Within PBEsol on HSE06 geometries, interstitial Li in monoclinic HfO2 (space group P21/c) (charge 0, spin 1/2, about C1 symmetry, nucleus: O with 4 Hf at 2.12 to 2.28 Å, 2.13 Å from the atom with the most spin) (remark: this charge is never the stable one) is found to have an isotropic ¹⁷O hyperfine coupling a of 0.21 MHz, an axial ¹⁷O hyperfine coupling b (A∥ = a + 2b) of -6.04 MHz, a quadrupole coupling eQVzz/h of ¹⁷O of -0.51 MHz and a net spin on the atom (in its Voronoi cell) of 0.078 electrons.
Within HSE06 hybrid DFT, an As–Mg defect pair (As_Si–Mg_Si) in low quartz (SiO2) (charge 0, spin 1/2, about C1 symmetry, nucleus: O with 2 Si at 1.61 to 1.62 Å, 2.62 Å from the atom with the most spin) (remark: HSE06, which gave the structure, may spread the hole too far) is found to have an isotropic ¹⁷O hyperfine coupling a of -7.47 MHz, an axial ¹⁷O hyperfine coupling b (A∥ = a + 2b) of -2.78 MHz, a quadrupole coupling eQVzz/h of ¹⁷O of -5.29 MHz, a field-gradient asymmetry η of 0.24, a net spin on the atom (in its Voronoi cell) of 0.015 electrons and a net s spin on the atom (in its PAW sphere) of 0.001 electrons.
Within HSE06 hybrid DFT, a Ti–vacancy defect pair (Ti_Ga–V_Ga) in beta-Ga2O3 (space group C2/m) (charge 0, spin 1, on the Ga site with 4 O at a mean 1.84 Å and the Ga site with 4 O at a mean 1.84 Å, about C2h symmetry, nucleus: O with 4 Ga at 1.88 to 2.10 Å, 2.74 Å from the atom with the most spin, mean of 4 alike) is found to have an isotropic ¹⁷O hyperfine coupling a of -2.12 MHz, an axial ¹⁷O hyperfine coupling b (A∥ = a + 2b) of -2.34 MHz, a quadrupole coupling eQVzz/h of ¹⁷O of -2.30 MHz, a field-gradient asymmetry η of 0.39, a net spin on the atom (in its Voronoi cell) of 0.024 electrons and a net s spin on the atom (in its PAW sphere) of 0.001 electrons.
Within DD-PBE0 on HSE06 geometries, Tc substituting for Ga in monoclinic indium gallium zinc oxide (InGaZnO4) (space group P2/m) (Ga and Zn ordered in rows, charge +2, spin 1, about Cs symmetry, nucleus: O with 1 Tc at 1.94 Å and 3 In at 2.25 to 2.31 Å, 1.94 Å from the atom with the most spin) is found to have an isotropic ¹⁷O hyperfine coupling a of -2.19 MHz, an axial ¹⁷O hyperfine coupling b (A∥ = a + 2b) of 4.54 MHz, a quadrupole coupling eQVzz/h of ¹⁷O of -2.58 MHz and a net spin on the atom (in its Voronoi cell) of 0.106 electrons.
A Ge–H defect pair (Ge_Al–H_i) in α-Al2O3 (charge +1, spin 1/2, about C1 symmetry, nucleus: O with 3 Al at 1.85 to 1.99 Å and 1 Ge at 1.93 Å, 1.93 Å from the atom with the most spin) was studied in DD-PBE0 on HSE06 geometries (remark: this charge is never the stable one), where its isotropic ¹⁷O hyperfine coupling a equals -141 MHz, its axial ¹⁷O hyperfine coupling b (A∥ = a + 2b) equals -20.4 MHz and its net spin on the atom (in its Voronoi cell) equals 0.122 electrons.
Within r²SCAN on HSE06 geometries, a Si vacancy (V_Si) in hafnon (HfSiO4) (charge +1, spin 3/2, about Cs symmetry, nucleus: O with 1 Si at 1.63 Å and 2 Hf at 2.15 to 2.31 Å, 2.19 Å from the atom with the most spin) (remark: this charge is never the stable one; a lower, rearranged state exists; the state is in doubt; the ground state is unsure; in a test radical the isotropic part was over 25% off the all-electron value) is found to have an isotropic ¹⁷O hyperfine coupling a of -29.2 MHz and an axial ¹⁷O hyperfine coupling b (A∥ = a + 2b) of -6.10 MHz.
A C–vacancy defect pair (C_O–V_O) in monoclinic ZrO2 (space group P21/c) (charge +1, spin 1/2, on the O site with 4 Zr at a mean 2.21 Å and the O site with 3 Zr at a mean 2.09 Å, about C1 symmetry, nucleus: O with 4 Zr at 2.14 to 2.34 Å, 2.67 Å from the atom with the most spin) was studied in PBEsol on HSE06 geometries (remark: this charge is never the stable one), where its isotropic ¹⁷O hyperfine coupling a equals -22.7 MHz, its axial ¹⁷O hyperfine coupling b (A∥ = a + 2b) equals -11.3 MHz, its quadrupole coupling eQVzz/h of ¹⁷O equals -1.02 MHz and its net spin on the atom (in its Voronoi cell) equals 0.075 electrons.
A Zn vacancy (V_Zn) in ZnO (charge +1, spin 3/2, about C3v symmetry, nucleus: O with 3 Zn at 1.91 Å, 3.41 Å from the atom with the most spin) was studied in HSE06 hybrid DFT, where its isotropic ¹⁷O hyperfine coupling a equals -6.78 MHz, its axial ¹⁷O hyperfine coupling b (A∥ = a + 2b) equals -5.59 MHz, its quadrupole coupling eQVzz/h of ¹⁷O equals 1.07 MHz, its field-gradient asymmetry η equals 0.00, its net spin on the atom (in its Voronoi cell) equals 0.116 electrons and its net s spin on the atom (in its PAW sphere) equals 0.003 electrons.
Within HSE06 hybrid DFT, a vacancy–vacancy defect pair (V_N–V_Si) in orthorhombic Si2N2O (space group Cmc21) (charge 0, spin 1/2, about C1 symmetry, nucleus: O with 2 Si at 1.63 Å, 2.62 Å from the atom with the most spin) is found to have an isotropic ¹⁷O hyperfine coupling a of -7.17 MHz, an axial ¹⁷O hyperfine coupling b (A∥ = a + 2b) of -7.66 MHz, a quadrupole coupling eQVzz/h of ¹⁷O of -5.25 MHz, a field-gradient asymmetry η of 0.18, a net spin on the atom (in its Voronoi cell) of 0.041 electrons and a net s spin on the atom (in its PAW sphere) of 0.001 electrons.
A vacancy–vacancy defect pair (V_Mg–V_Mg) in MgO (charge -2, spin 1, about D2h symmetry, nucleus: O with 4 Mg at 2.04 to 2.11 Å, with the most spin, mean of 2 alike) was studied in DD-PBE0 on HSE06 geometries, where its isotropic ¹⁷O hyperfine coupling a equals -24.0 MHz, its axial ¹⁷O hyperfine coupling b (A∥ = a + 2b) equals -63.9 MHz, its quadrupole coupling eQVzz/h of ¹⁷O equals -16.3 MHz and its net spin on the atom (in its Voronoi cell) equals 0.867 electrons.
Si on In's site next to interstitial O in bixbyite In2O3 (space group Ia-3) (charge +2, spin 1/2, on the In site with 6 O at a mean 2.19 Å, about C1 symmetry, nucleus: O with 1 Si at 1.77 Å and 2 In at 2.21 to 2.25 Å, 2.36 Å from the atom with the most spin) was studied in HSE06 hybrid DFT, where its isotropic ¹⁷O hyperfine coupling a equals -13.5 MHz, its axial ¹⁷O hyperfine coupling b (A∥ = a + 2b) equals -13.0 MHz, its net spin on the atom (in its Voronoi cell) equals 0.074 electrons, its net s spin on the atom (in its PAW sphere) equals 0.002 electrons and its net p spin on the atom (in its PAW sphere) equals 0.067 electrons.